Simulation summary

MACE-MPA-0 (machine-learned potential) predicts that Na2CuAsSe4 (I-42m) (on the lattice of Na2CuAsS4) has a lowest ω_opt(Γ) (< 0 if imaginary) of 37.21 cm-1.
PET-OMat-S (machine-learned potential) predicts that PbCuF₆ (R3̄, #148) has a lowest ω_opt(Γ) (< 0 if imaginary) of 74.36 cm-1.
HSE06 hybrid DFT gives Zn₄HgSSe₄ (I4̄m2, #119) a lowest ω_opt(Γ) (< 0 if imaginary) of 28.37 cm-1.
PET-OMAD-S (machine-learned potential) gives SnPb₃STe₃ (R3m, #160) (uniaxial strain ε = +1% along [0001]) a lowest ω_opt(Γ) (< 0 if imaginary) of 35.48 cm-1.